Q: What does r2SCAN+rVV10 give for cubic WNiCsBr<sub>6</sub> (F-43m) (remark: the magnetic order is undecided)?
A: The magnetic moment is 0.0 μ_B/atom.

Q: What does PBE give for quartz-type gallium phosphate?
A: The magnetic moment is 0.0 μ_B/atom.

Q: What does r2SCAN+U give for triclinic RhMnF<sub>6</sub> (P-1)?
A: The max. atomic moment is 3.43 Bohr magnetons, the μ<sub>0M</sub> is 0.00 T and the energy by which FM order is favored over the best competing order is -6.7 meV per magnetic atom.

Q: What does r2SCAN+U give for MnReF6 (C2/m)?
A: The D<sub>calc</sub> is 4.80 g/cm^3 and the formation energy ΔE<sub>cp</sub> relative to the most competing phases is 8 meV per atom.

Q: What does PBE give for orthorhombic ReTaSc<sub>2</sub>C<sub>4</sub> (Immm)?
A: The bulk modulus K is 224 GPa.

Q: What does r2SCAN give for cubic AgMgLaCa (F-43m)?
A: The D<sub>calc</sub> is 4.52 g/cm^3, the formation energy ΔE<sub>cp</sub> relative to the most competing phases is 59 meV per atom, the cohesive energy of the solid is 2.81 eV atom⁻¹ and the D(E<sub>F</sub>) is 0.64 per eV per atom.

Task: estimate the r2SCAN result for tetragonal Fe<sub>2</sub>RbO<sub>4</sub> (I-4).
Answer: max. atomic moment 3.47 Bohr magnetons, μ<sub>0M</sub> 0.10 T and energy by which FM order is favored over the best competing order -316 meV per magnetic atom

Q: What does r2SCAN give for BaNi5P3 (Cmcm)?
A: The formation energy is -0.7 eV atom⁻¹.

Task: estimate the r2SCAN+rVV10 result for trigonal CrTlS<sub>2</sub> (P-3m1).
Answer: calculated E<sub>g</sub>^dir 1.58 eV

Q: What does r2SCAN+rVV10 give for RbBiO3 (Pmmm)?
A: The magnetic moment is 0.0 μ_B/atom.

Task: estimate the PBE result for triclinic Cr<sub>2</sub>Fe<sub>3</sub>O<sub>7</sub>F<sub>7</sub> (P-1).
Answer: atomic volume 15 Å³ per atom

Task: estimate the HSE06 result for RbMg(CO3)F (P-6c2).
Answer: calculated E<sub>g</sub> 6.8 eV

Q: What does r2SCAN+U give for wolframite-type MnMoO4 (P2/c)?
A: The ΔV/V<sub>0</sub> on Li insertion is 11.5 %, the average lithium insertion voltage is 1.97 V, the average binding energy of interstitial Li is 1.97 eV atom⁻¹, the energy of the Li-filled structure relative to competing phases is 69 meV per atom and the average Li intercalation voltage is 1.97 V.

Task: estimate the r2SCAN linear response, Monte Carlo result for orthorhombic BaFe<sub>2</sub>O<sub>4</sub> (barium monoferrite) (Ama2) (transition: Néel).
Answer: T_N (linear response) 1017 K
In experiments on BaFe2O4 (Cmc21), the Néel temperature is 900 K.

Task: estimate the r2SCAN result for LaPtGe (P-6m2).
Answer: magnetic moment 0.0 μ_B/atom

Task: estimate the PBEsol+DMFT at 600 K, paramagnetic result for hexagonal CrSr<sub>3</sub>SbO<sub>3</sub> (P6<sub>3</sub>/m) (double counting: following, kelvin: 600).
Answer: paramagnetic DMFT band gap 0.0 eV, maximum persistent local moment μ<sub>loc</sub> (one Cartesian component, paramagnetic DMFT) 2.5 Bohr magnetons and largest DMFT instantaneous local moment m<sub>inst</sub> along the spin quantisation axis 2.74 Bohr magnetons